Within LAK on r²SCAN geometries, an O atom (bonded to 1 Ga and 2 Zn; 3.88 Å from the defect) at an O vacancy holding one H (charge +1; as H on metal; the missing O was bonded to 2 In and 2 Zn; nearest metals Zn at 1.9 Å, In at 2.1 Å, In at 2.5 Å, Zn at 3.0 Å and Ga at 3.4 Å) in amorphous indium gallium zinc oxide with an atomic ratio of In:Ga:Zn = 1:1:2 (remark: such values missed their lab check; a learned potential made the glass) is found to have a C_Q(¹⁷O) of 4.36 MHz.

polar orthorhombic (Pca21) ZrO2 with B on 6.25% of the cation sites and compensating vacancies on 1.56% of the O sites (stress-free, one quasi-random Zr30B2O63 cell, single domain, axis 1 the long one and 3 along the polarization as counted from fluorite) was studied in r²SCAN+rVV10 (remark: not checked against measurements), where its e33 piezoelectric coefficient equals -0.68 C/m2, its e31 piezoelectric coefficient equals -0.98 C/m2, its e32 piezoelectric coefficient equals -1.39 C/m2, its e15 piezoelectric coefficient equals -0.15 C/m2 and its e24 piezoelectric coefficient equals 0.65 C/m2.

Within r²SCAN ΔSCF on r²SCAN+rVV10 geometries, an N atom (bonded to 2 C and Si) of intact adsorbed SiH(NMe2)3 on pristine NiAl(110) (coverage 1.08 per nm²) (remark: its lab check passed, but had no case like this; at best metastable, as a reacted form is lower; the hole is probably overscreened in this small cell; a charge-transfer final state, so the main line may lie higher) is found to have a binding energy of the N 1s photoemission line (zero at the Fermi level, calibrated using one measured line) of 400.19 eV.

The reaction O-H* + Mo(NtBu)2(NMe2)2 → O-Mo(NtBu)(NHtBu)(NMe2)2* (Mo(NtBu)2(NMe2)2 = bis(tert-butylimido)bis(dimethylamido)molybdenum) on amorphous TiO2 with 4.1 OH per nm² (1.46 nm² cell, gas at 10 Pa) was studied in transition-state theory on rev-vdW-DF2//r²SCAN+rVV10 (remark: this method missed its lab check on sticking probabilities; one patch of a glass that a learned potential made; the product can fall back, so it assumes a further step that takes 1 s), where its log10 of net reaction events per site per second at 150 °C, disregarding competing reactions equals 2.2, its log10 of net reaction events per site per second at 250 °C, disregarding competing reactions equals -1.9, its log10 of net reaction events per site per second at 350 °C, disregarding competing reactions equals -4.7 and its log10 of net reaction events per site per second at 450 °C, disregarding competing reactions equals -6.7.

the cleavage of the Si–N bond by aqueous HF2⁻ in the Si(OH)3-NHBH2 cluster model of SiBN (3 further explicit waters, etchant at 1 mol/L, associative path) was studied in ωB97M-V/SMD//B3LYP-D4 (remark: this method missed its lab check), where its relative Gibbs energy of the pre-reactive complex (25 °C, separated reactants as zero) equals 7.4 kJ mol⁻¹, its Gibbs free energy of the first transition state (Si-F bond formation) relative to the separated reactants at 25 °C equals 59.1 kJ mol⁻¹, its G(first intermediate, adduct) − G(separated reactants) at 25 °C equals 28.9 kJ mol⁻¹, its G_rel of intermediate 2 (adduct, 25 °C, reference: reactants at infinite separation) equals 63.5 kJ mol⁻¹, its G_rel of the 3rd TS (Si-N bond-breaking step, T = 25 °C, zero at isolated reactants) equals 64.1 kJ mol⁻¹ and its relative free energy of the product complex (PC) at 25 °C, with the sum of the isolated reactants set to zero equals -44.3 kJ mol⁻¹.

Within transition-state theory on HSE06-D3(BJ)//r²SCAN+rVV10, the reaction SiH3CH3(g) → SiH3* + CH3* (dissociative adsorption; SiH3 goes to the Ge atom and CH3 to the Si atom) at neighbouring atoms of two dimers in one row (bare Si and bare Ge) on Si(001)-(2×1):H surface, apart from the reacting sites (2.36 nm² cell) (remark: r2SCAN+rVV10 missed its lab check on barriers) is found to have a base-10 logarithm of the per-site rate (s⁻¹, per free site) of barrier crossing from the gas at 1 Torr and 400 °C of -2.2, a base-10 logarithm of the per-site rate (s⁻¹, per free site) of barrier crossing from the gas at 1 Torr and 600 °C of -1.2, a base-10 logarithm of the per-site rate (s⁻¹, per free site) of barrier crossing from the gas at 1 Torr and 800 °C of -0.6, a base-10 logarithm of the per-site rate (s⁻¹, per free site) of barrier crossing from the gas at 1 Torr and 1000 °C of -0.2, a base-10 logarithm of the rate constant (s⁻¹) at 400 °C, with the adsorbed state as the initial state of 4.2 and a base-10 logarithm of the rate constant (s⁻¹) at 600 °C, with the adsorbed state as the initial state of 6.0.

A C atom (in C8H10O2Ru; bonded to 3 H and C; one of 2 alike) of the adsorbed product of the step Ru(dmbd)(CO)3 → Ru(dmbd)(CO)2* + CO* (dmbd = 2,3-dimethylbutadiene) on clean Al(111) surface (coverage 0.91 per nm²) was studied in r²SCAN+rVV10 (remark: the product may have lower forms), where its C-H bond length (min) equals 1.09 angstrom, its longest C–H bond equals 1.10 angstrom, its bonded C–C distance equals 1.49 angstrom and its vertical offset Δz from the highest non-H atom of the pre-adsorption surface equals 3.2 angstrom.

Within ωB97M-V//ωB97X-D3(BJ), the gas-phase dissociation Ge(NMe2)3 → Ge(NMe2)2 + NMe2 (remark: not checked against measurements) is found to have a dissociation energy at 0 K of 0.99 eV.